At the r2SCAN level, tetragonal RhVO4 (I41md) shows a calculated density of 5.96 g/cm3 and a cohesive energy of 5.41 eV per atom.
According to r2SCAN, PtHgGa (P4/nmm) has a calculated density of 13.03 g/cm3, a cohesive energy of 3.36 eV per atom and a N(EF) of 0.357 per eV per atom.
At the r²SCAN+rVV10 level, orthorhombic KCuZrSe3 (Cmcm) shows a calculated density of 5.03 g/cm3 and a cohesive energy of 4.51 eV per atom.
At the r²SCAN+U level, RbFeSi2O6 (P1) shows a calculated density of 3.02 g/cm3.
According to r2SCAN, inverse spinel CuFe2O4 (Imma) has a calculated density of 5.30 g/cm3 and a cohesive energy of 4.79 eV per atom. In experiments on CuFe2O4 (spinel, I41/amd), the density is 5.35 g/cm³ (slow-cooled).
According to r²SCAN+U, Y2MnTiO6 (P21/c) has a calculated density of 5.33 g/cm3 and an energy above the convex hull of competing phases of 6 meV/atom.
According to r2SCAN, cubic LaPd3O4 (Pm-3n) has a calculated density of 8.38 g/cm3, an energy above the convex hull of competing phases of 31 meV/atom, a cohesive energy of 4.99 eV per atom and a N(EF) of 0.39 per eV per atom.
At the r²SCAN+U level, Li6Mn3Sn5O16 (P2/m) shows a calculated density of 5.19 g/cm3 and an energy above the convex hull of competing phases of 74 meV/atom.
According to r2SCAN, SrIr2Ge2 (I4/mmm) has a calculated density of 10.77 g/cm3, an energy above the convex hull of competing phases of -98 meV/atom, a cohesive energy of 5.47 eV per atom and a N(EF) of 0.23 per eV per atom.
At the r2SCAN level, monoclinic Ca2Mn2Si2C (C2/m) shows a calculated density of 3.57 g/cm3, an energy above the convex hull of competing phases of 69 meV/atom, a cohesive energy of 4.32 eV per atom and a N(EF) of 0.19 per eV per atom.
According to r2SCAN, triclinic Mo2SeI2 (P1) (treated as non-magnetic) has a calculated density of 6.04 g/cm3 and a cohesive energy of 3.77 eV per atom.
At the r2SCAN level, Ti4InC3 (P63/mmc) shows a calculated density of 5.65 g/cm3, an energy above the convex hull of competing phases of 1 meV/atom, a cohesive energy of 6.41 eV per atom and a N(EF) of 0.26 per eV per atom.
According to r2SCAN, LaPd2P2 (I4/mmm) has a calculated density of 7.79 g/cm3, a cohesive energy of 4.87 eV per atom and a N(EF) of 0.29 per eV per atom.
At the r2SCAN level, tetragonal Ti6Nb7Mo3Cu2 (P4mm) shows a calculated density of 7.60 g/cm3, an energy above the convex hull of competing phases of 66 meV/atom, a cohesive energy of 5.46 eV per atom and a N(EF) of 1.30 per eV per atom.
At the r2SCAN level, orthorhombic Cs2Li2(O2)(OH)2 (Immm) shows a calculated density of 3.27 g/cm3, an energy above the convex hull of competing phases of 58 meV/atom and a cohesive energy of 3.48 eV per atom.
According to r²SCAN+U, orthorhombic Mg2NiCo2O5 (Immm) has a calculated density of 5.39 g/cm3 and an energy above the convex hull of competing phases of 0 meV/atom.
At the PBE level, hexagonal VNi3B4 (P63/m) shows a calculated density of 6.56 g/cm3, a cohesive energy of 5.93 eV per atom and a N(EF) of 0.60 per eV per atom.
At the r²SCAN+rVV10 level, LiBiHf2S6 (C2/m) shows a calculated density of 5.74 g/cm3, an energy above the convex hull of competing phases of 28 meV/atom and a cohesive energy of 5.02 eV per atom.
At the r²SCAN+rVV10 level, tetragonal Ta11W3Pt2S2 (P4mm) shows a calculated density of 16.40 g/cm3, a cohesive energy of 7.92 eV per atom and a N(EF) of 0.739 per eV per atom.
According to r²SCAN+U, cubic Sr2MnCrO6 (Fm-3m) has a calculated density of 5.68 g/cm3, an energy above the convex hull of competing phases of 37 meV/atom and a N(EF) of 0.29 per eV per atom.
At the r2SCAN level, orthorhombic Sc3NiCuSi (Cmc21) shows a calculated density of 4.54 g/cm3, an energy above the convex hull of competing phases of 54 meV/atom, a cohesive energy of 4.74 eV per atom and a N(EF) of 0.51 per eV per atom.
At the r2SCAN level, orthorhombic Pd2AuSn6 (Immm) shows a calculated density of 8.80 g/cm3, a cohesive energy of 3.70 eV per atom and a N(EF) of 0.379 per eV per atom.
At the r2SCAN level, trigonal KLu(SO4)2 (P-3m1) shows a calculated density of 3.55 g/cm3, an energy above the convex hull of competing phases of 17 meV/atom and a cohesive energy of 5.01 eV per atom.
At the r2SCAN level, Na3GdO2(O2) (P63/mmc) shows a calculated density of 4.58 g/cm3, an energy above the convex hull of competing phases of 34 meV/atom and a cohesive energy of 4.37 eV per atom.
According to r²SCAN+rVV10, K2NbTlPo4 (I-42m) has a calculated density of 6.50 g/cm3, an energy above the convex hull of competing phases of 26 meV/atom and a cohesive energy of 3.14 eV per atom.
According to r²SCAN+U, CuMnF4 (Pc) has a calculated density of 4.65 g/cm3 and an energy above the convex hull of competing phases of 9 meV/atom.
At the r2SCAN level, tetragonal TiAl2 (P4/nmm) shows a calculated density of 3.58 g/cm3, an energy above the convex hull of competing phases of 17 meV/atom, a cohesive energy of 4.41 eV per atom and a N(EF) of 0.36 per eV per atom. Measurements on TiAl2 (I41/amd) find a density of 3.512 g/cm³ (X-ray density).
At the r²SCAN+rVV10 level, rhombohedral Na2GeB3 (R-3m) shows a calculated density of 2.80 g/cm3, an energy above the convex hull of competing phases of 50 meV/atom and a cohesive energy of 4.29 eV per atom.
At the r2SCAN level, cubic KTaCl6 (F-43m) shows a calculated density of 2.92 g/cm3, an energy above the convex hull of competing phases of 6 meV/atom and a cohesive energy of 3.87 eV per atom.
According to r2SCAN, Li11Sm2Ir3 (P4/mmm) has a calculated density of 5.05 g/cm3, an energy above the convex hull of competing phases of 89 meV/atom and a N(EF) of 0.38 per eV per atom.
At the r2SCAN level, trigonal MgAl2S4 (P3m1) (treated as non-magnetic) shows a calculated density of 2.41 g/cm3 and a cohesive energy of 4.31 eV per atom.
At the r2SCAN level, trigonal Ni2O3(ClO4) (P-3) shows a calculated density of 3.21 g/cm3, an energy above the convex hull of competing phases of 115 meV/atom and a cohesive energy of 3.52 eV per atom.